Q: What does r²SCAN on r²SCAN+rVV10 geometries give for intact adsorbed PH3 on clean (111) surface of iridium (coverage 0.98 per nm²) (remark: at best metastable, as a reacted form is lower)?
A: The work function after adsorption is 4.74 eV.

Q: What does TASK on r²SCAN geometries give for the F-43m SiGe host with indium incorporated at 1.56% of the silicon lattice positions (3.7×10²⁰ cm⁻³) (ordered alloy, periodic array of neutral dopants, at the undoped r2SCAN lattice, no spin-orbit coupling) (remark: the same calculation in HSE06 missed its lab check)?
A: The computed change in Eg on adding as many holes to the undoped host in jellium is 0.009 eV, the m*_opt (undoped host + jellium, same hole concentration) is 0.273 mₑ and the unscreened plasma energy of the undoped host at the same hole concentration with a jellium background is 1.36 eV.

Task: estimate the r²SCAN ΔSCF on r²SCAN+rVV10 geometries result for a C atom (bonded to 3 H and C; 0.4 Å above the adsorbate-free surface's top heavy atom) of intact adsorbed SiMe3(NEt2) on dried a-SiO₂ slab with a free OH coverage of 1.4 nm⁻² and strained Si exposed at the surface (coverage 0.69 per nm²) (remark: its lab check passed, but had no case like this; one small patch, and a learned potential made the glass; the surface is metastable, as it has a lower form).
Answer: binding energy Eb of the carbon 1s level with respect to the vacuum level of the surface without adsorbates (calibrated to one measured line) 290.49 eV

Q: What does dielectric-dependent r²SCAN hybrid on r²SCAN geometries give for the 90° Shockley partial dislocation on the basal plane in ZnO (zinc monoxide) (P6₃mc, No. 186) (Burgers vector 1/3⟨1-100⟩, line along ⟨11-20⟩, glide plane (0001), core structure: glide set, unreconstructed, dipole array with cores 15 Å apart) (remark: the same calculation in r2SCAN missed its lab check; the cell has little or no gap, so it may not be converged; an electronic state is unsure)?
A: The average excess core energy per unit length of the O and Zn cores over the most stable r2SCAN structure is 0.024 eV/Å.

Task: estimate the r²SCAN on r²SCAN+rVV10 geometries result for a free-standing (111) film of 5 cation layers cut from polar orthorhombic (Pca21) HfO2 (polar axis c, with 3 HCl taken up on each face per 45 Å² cell) (remark: not checked against measurements; sensitive to the arrangement of H).
Answer: ΔE_vac (P+ surface minus P− surface) -1.69 eV

Task: estimate the r²SCAN result for an O atom (bonded to 3 In; 3.98 Å from the defect) at an O vacancy holding two H (charge +2; as one H on metal and a hydroxyl; the missing O was bonded to 2 In and 1 Ga; nearest metals Ga at 1.8 Å, In at 2.3 Å, In at 2.4 Å, Ga at 3.2 Å and In at 3.4 Å) in amorphous InGaZnO4 of low density (5.24 g/cm³) (remark: such values missed their lab check; a learned potential made the glass).
Answer: ¹⁷O NMR quadrupolar coupling parameter C_Q 5.64 MHz and quadrupolar asymmetry 0.47

Q: What does ωB97M-V//ωB97X-D3(BJ) give for the gas-phase ion-pair formation e⁻ + Hf(NH2)2(NMe2) → Hf(NH2)2⁺ + NMe2⁻ + e⁻ (remark: not checked against measurements)?
A: The thermochemical threshold at 0 K is 9.60 eV.

Task: estimate the RPBE//rev-vdW-DF2 result for the bimolecular surface step on Al/Co-terminated CoAl(110) that takes Co(tmeda)Cl₂* + AlCl₂* to Co(tmeda)Cl* + AlCl₃* (tmeda: tetramethylethylenediamine) (remark: may include the slab's own magnetism; a lower minimum lies just before the saddle; only an estimate, as no saddle converged; the top lies below the separated reactants or products).
Answer: activation energy relative to the separately adsorbed reactants -0.06 eV

Task: estimate the transition-state theory on r²SCAN+rVV10 result for MoO2Cl2 adsorbed on amorphous TiO₂ surface bearing 4.1 OH groups per nm² (1.46 nm² cell, gas at 10 Pa) (remark: not checked against measurements; one patch of a glass that a learned potential made).
Answer: base-10 logarithm of the equilibrium fractional coverage of the intact adsorbate at 250 °C, without reactions -2.1

Task: estimate the PBEsol ΔSCF on r²SCAN+rVV10 geometries result for a C atom (bonded to 2 O, and to Co of the surface) of intact adsorbed CO2 on clean CoSi₂(111) with the surface stacking sequence Si/Co/Si (coverage 0.91 per nm²) (remark: its lab check passed, but had no case like this).
Answer: binding energy of the C 1s photoemission line (zero at the Fermi level, calibrated using one measured line) 286.67 eV

Q: What does HSE06 give for N on O's site in amorphous In-Ga oxide (In:Ga = 1:5) (at an O site originally bonded to Ga at 1.85 Å, Ga at 1.86 Å, In at 2.18 Å, Fermi level at the conduction band minimum, against ½N2 and ½O2) (remark: a learned potential made the glass; not checked against measurements, and a related check on crystals missed; one site in one model)?
A: The energy required to form the defect in charge state +1 is 5.12 eV and the energy required to form the defect in charge state -1 is 3.88 eV.

Q: What does r²SCAN give for an In atom (neighbours O at 2.04, 2.06, 2.09 and 2.10 Å; nearest metal In at 3.29 Å; 2.84 Å from the defect) at interstitial H (charge +1; as a hydroxyl; nearest metals In at 2.7 Å, In at 2.8 Å, In at 3.1 Å, In at 3.2 Å and In at 3.2 Å) in amorphous-phase In₂O₃ (remark: not checked against measurements; a learned potential made the glass; includes a lasting rearrangement of the glass; without the cell's charged background, about 0.2 eV higher per unit of positive charge; with the core hole its sign may differ)?
A: The initial-state indium 1s core-electron binding energy minus its mean value in the film without defects is 0.81 eV and the In 1s binding energy shift without final-state effects, relative to the same atom in the absence of the defect is 0.48 eV.

Task: estimate the LDA result for polar orthorhombic ZrO₂ (space group 29) with cation-site La at 6.25% and compensating O vacancies on 1.56% of the O sublattice ((001) film at -3% biaxial strain, one quasi-random Zr30La2O63 cell, single domain, axis 1 the long one and 3 along the polarization as counted from fluorite) (remark: not checked against measurements).
Answer: e31 piezoelectric coefficient 0.03 C/m2, e32 piezoelectric coefficient -1.86 C/m2, e15 piezoelectric coefficient 0.15 C/m2 and e24 piezoelectric coefficient 0.91 C/m2

Q: What does HSE06 give for the O–vacancy complex (O_P–Vac_Ga) in zinc-blende gallium monophosphide (in its lowest form at each charge) (remark: not checked against measurements)?
A: The (2-/-) thermodynamic transition level above the valence band edge is 0.84 eV, the pressure coefficient of the (-1/-2) charge transition level with respect to the valence band edge is -12 meV/GPa and the shift per unit pressure of the (-1/-2) trap depth measured from the conduction band edge, EC − ET is -7 meV/GPa.

Task: estimate the r²SCAN+rVV10//rev-vdW-DF2 result for decomposition of adsorbed RhCl(PF₃) to adsorbed RhCl and adsorbed PF₃ on Rh(111) with 4.0 preadsorbed I atoms per nm² (1.01 nm² cell) (remark: this method puts whole depositions too far uphill; the slab's lower magnetic state isn't used).
Answer: reaction energy E_rxn, non-interacting separate adsorbates -0.32 eV

Task: estimate the PBEsol ΔSCF on r²SCAN geometries result for a C interstitial (Cᵢ) in monoclinic zirconium oxide (P2₁/c, No. 14) (charge +2, atom: Zr with 7 O at 2.03 to 2.28 Å and 1 C at 2.64 Å, 2.6 Å from the defect) (remark: such values missed their lab check, which had only other elements).
Answer: change in zirconium 3d binding energy from its perfect-crystal value 0.61 eV

Q: What does r²SCAN-D4//ωB97X-D3(BJ) give for gaseous RhO2 (name: rhodium dioxide) (remark: not checked against measurements; the double hybrid and the other functionals disagree)?
A: The vertical ionisation energy (VIE) is 9.85 eV, the adiabatic IP is 9.87 eV and the vertical detachment energy of the anion is 2.54 eV.

Task: estimate the ωB97X-D3(BJ) result for gaseous VH2⁺ (quintet, rearranged, cation of: vanadium dihydride).
Answer: harm. freq. (mode 1/3, ascending) 954 cm-1, harm. freq. (mode 2/3, ascending) 1318 cm-1 and harm. freq. (mode 3/3, ascending) 4068 cm-1

Task: estimate the r²SCAN+rVV10//rev-vdW-DF2 result for F adlayer on the Si-terminated C54 TiSi₂(111) surface (1.36 nm² cell) (remark: not checked against measurements).
Answer: E_f per adsorbate at 0.7 nm⁻² (average, referenced to F₂(g)) -3.99 eV

Task: estimate the r²SCAN result for an extra H atom in amorphous TiSi (mean over cells) (remark: not checked against measurements; a learned potential made the glass).
Answer: zero-point correction to the solution energy at the most stable site (from H2 gas) 0.09 eV, zero-point correction to the activation energy of permeation (from H2 gas) 0.05 eV and zero-point correction to the activation energy of diffusion -0.04 eV

Task: estimate the HSE06//r²SCAN+rVV10 result for AlN(0001) with 75% of the surface Al atoms terminated by NH₂ and 25% by NH₃, after replacement of 3.0 NH₂/nm² with Br (1.00 nm² cell) (remark: a rebuilt layer, which a real surface needn't reach; the polar slab has an unscreened field).
Answer: vacuum-level shift ΔE_vac from the unmodified surface, with the slab-interior potential as reference 1.66 eV

Q: What does optB88-vdW//rev-vdW-DF2 give for adsorbed CH₂CHC on Ni(111) (remark: the same calculation in rev-vdW-DF2 missed its lab check)?
A: The formation energy referenced to gas-phase CH₄ and H₂ is 3.14 eV.

Q: What does RPBE give for a Mg-on-Al substitution (Mg_Al) in θ-copper dialuminide (remark: not checked against measurements)?
A: The defect relaxation volume is 4.4 Å³, the strain derivative of the formation energy under tensile biaxial strain in the (001) plane is -45 meV/% and the formation energy change per unit tensile strain under [100] uniaxial stress is -15 meV/%.

Task: estimate the PBEsol (partly with r²SCAN force constants) + T-matrix and Boltzmann transport result for a B-on-Si substitution (B_Si) in beta-trisilicon tetranitride (P6₃/m, No. 176) (charge -1, no free-carrier scattering, averaged over directions) (remark: the same calculation in r2SCAN missed its lab check on dopants that give free carriers; the defect's scattering is probably a little low; this method makes the pure crystal's conductivity far too high; a defect's relative effect may be much too large).
Answer: defect density required to reduce the lattice thermal conductivity by 10% at 300 K 5.3e+19 cm⁻³ and defect density required to reduce the lattice thermal conductivity by 50% at 300 K 9e+20 cm⁻³

Task: estimate the transition-state theory on r²SCAN+rVV10 result for MoOCl4 adsorbed on a full inhibitor layer of trimethoxy(propyl)silane (bound by Si(nPr)(OMe)3 → SiC5H13O2* + CH2O* + ½ H2; 2.0 per nm²), less one molecule per cell, on bare molybdenum(110) (1.54 nm² cell) (remark: not checked against measurements; with estimated vibrations).
Answer: Arrhenius activation energy of molecular desorption at 400 °C 6.73 eV, log10 of the prefactor of molecular desorption in s⁻¹ at 400 °C 17.6, decadic logarithm of the molecular desorption rate constant in s⁻¹ at 250 °C -47.3, decadic logarithm of the molecular desorption rate constant in s⁻¹ at 400 °C -32.8 and decadic logarithm of the molecular desorption rate constant in s⁻¹ at 550 °C -23.7

Q: What does ωB97X-D3(BJ) give for gaseous Co(SiCl3)⁻ (quartet, anion of: (trichlorosilyl)cobalt) (remark: a ground state's spin is unsure)?
A: The Hirshfeld atomic charge of Co is -0.34 e, the Hirshfeld charge on the trichlorosilyl ligand is -0.66 e, the net Hirshfeld spin population at the Co site is 2.89 and the Hirshfeld spin population on the trichlorosilyl ligand is 0.11.

Task: estimate the unimolecular rate theory on CCSD(T)//PBE0-D3(BJ) result for gaseous BHCl2 (10 Pa in 100 Pa of N2) (remark: the same calculation in ωB97M-V missed its lab check on main-group rates).
Answer: log10 of the total unimolecular decomposition rate constant in s⁻¹ at 100 °C, one-step channels -37.3, log10 of the total unimolecular decomposition rate constant in s⁻¹ at 200 °C, one-step channels -27.0, log10 of the total unimolecular decomposition rate constant in s⁻¹ at 300 °C, one-step channels -20.3 and log10 of the total unimolecular decomposition rate constant in s⁻¹ at 400 °C, one-step channels -15.6

Q: What does ωB97M-V without VV10//ωB97X-D3(BJ) give for gaseous B(NH2)2 (name: diamidoboron)?
A: The total dipole moment is 1.68 D.

Task: estimate the BEEF-vdW on rev-vdW-DF2 geometries result for an ordered monolayer of the carboxylic acid C7HF5O2 (R-COOH → RCOO* + ½ H2, R = pentafluorophenyl) on bare Cu(111) (remark: this kind of calculation missed its lab check).
Answer: most favourable monolayer density in terms of energy per molecule (of 2.6, 3.04 and 3.64) 3.64 molecules/nm²

Task: estimate the r²SCAN result for an Al-on-Hf substitution (Al_Hf) in HfZrO₄ (hafnium zirconate) (Pc, No. 7) (polar orthorhombic phase, Hf and Zr in alternate (001) planes, charge -1).
Answer: Bader charge on a single Zr atom at 4.1 Å from the defect centre 2.66 e

Task: estimate the CCSD(T)//ωB97X-D3(BJ) result for the dipolar dissociation (DD) channel e⁻ + RuHCl₂ → H⁻ + [RuCl₂]⁺ + e⁻ (gas phase) (remark: not checked against measurements).
Answer: thermochemical threshold at 0 K 11.35 eV

Q: What does scalar-relativistic MP2 give for an isolated pair of neutral I and Ta atoms (lowest electronic state found, head-on collision, by centre-of-mass energy) (remark: not checked against measurements)?
A: The classical turning point at 300 eV is 1.000 Å and the classical turning point at 1000 eV is 0.746 Å.